First-principles data

| compound | symmetry | system | measured | theory | result |
|---|---|---|---|---|---|
| Bi4MnS7 | C2/m | - | - | DFT (PBE) | crystallographic density D_x 6.15 g cm⁻³; energy relative to the most stable decomposition products 13 meV atom⁻¹; atomisation energy per atom 3.34 eV per atom |
| Mn2CrTi2N5 | R3m | - | - | r²SCAN+rVV10 | crystallographic density D_x 5.32 g cm⁻³; energy relative to the most stable decomposition products 52 meV atom⁻¹; atomisation energy per atom 5.66 eV per atom |
| Au2InSr | Cmcm | - | - | DFT (PBE) | crystallographic density D_x 9.94 g cm⁻³; energy relative to the most stable decomposition products 51 meV atom⁻¹; atomisation energy per atom 3.08 eV per atom; D(E_F) 0.52 per eV per atom |
| O7Th2Y2 | R-3m | - | - | r2SCAN meta-GGA | crystallographic density D_x 8.03 g cm⁻³; energy relative to the most stable decomposition products 71 meV atom⁻¹; atomisation energy per atom 7.61 eV per atom |
| HAsO3 | P1 | - | - | r²SCAN+rVV10 | crystallographic density D_x 4.45 g cm⁻³; atomisation energy per atom 3.98 eV per atom |
| Cs2Sc2Sn3O10 | C2/m | - | - | r2SCAN meta-GGA | crystallographic density D_x 5.68 g cm⁻³; atomisation energy per atom 5.21 eV per atom |
| Br6CdK2Mg | Pmn21 | - | - | r2SCAN meta-GGA | crystallographic density D_x 3.90 g cm⁻³; energy relative to the most stable decomposition products 2 meV atom⁻¹; atomisation energy per atom 2.89 eV per atom |
| CeLa2O5 | R-3m | - | - | r2SCAN meta-GGA | crystallographic density D_x 6.75 g cm⁻³; energy relative to the most stable decomposition products 6 meV atom⁻¹; atomisation energy per atom 6.94 eV per atom |
| TiSi | Pm-3m | - | TiSi (Pnma): density 4.21 g/cm³ (X-ray) | DFT (PBE) | crystallographic density D_x 4.18 g cm⁻³; energy relative to the most stable decomposition products 502 meV atom⁻¹; atomisation energy per atom 5.19 eV per atom; D(E_F) 1.57 per eV per atom |
| Li7Lu3Cu2As6 | P31m | - | - | r2SCAN meta-GGA | crystallographic density D_x 6.49 g cm⁻³; energy relative to the most stable decomposition products 13 meV atom⁻¹; atomisation energy per atom 3.72 eV per atom |
| tetragonal FeO6ReSr2 | - | - | - | r2SCAN meta-GGA | crystallographic density D_x 6.98 g cm⁻³; energy relative to the most stable decomposition products -35 meV atom⁻¹; atomisation energy per atom 5.71 eV per atom; D(E_F) 0.26 per eV per atom |
| RuVO4 | Cm | no spin | - | r2SCAN meta-GGA | crystallographic density D_x 5.88 g cm⁻³; atomisation energy per atom 5.62 eV per atom; D(E_F) 0.591 per eV per atom |
| Ag2I4LiNa | I-4m2 | - | - | r2SCAN meta-GGA | crystallographic density D_x 5.27 g cm⁻³; atomisation energy per atom 2.51 eV per atom |
| Cs3H5Mn | I4/mcm | - | - | r2SCAN meta-GGA | crystallographic density D_x 3.49 g cm⁻³; energy relative to the most stable decomposition products -28 meV atom⁻¹; atomisation energy per atom 2.14 eV per atom |
| B4Mn3Mo | Pm | - | - | DFT (PBE) | crystallographic density D_x 7.04 g cm⁻³; energy relative to the most stable decomposition products 46 meV atom⁻¹; atomisation energy per atom 5.83 eV per atom; D(E_F) 0.53 per eV per atom |
| I13La6Li5O6 | Cm | - | - | r2SCAN meta-GGA | crystallographic density D_x 4.68 g cm⁻³; energy relative to the most stable decomposition products 38 meV atom⁻¹; atomisation energy per atom 4.43 eV per atom |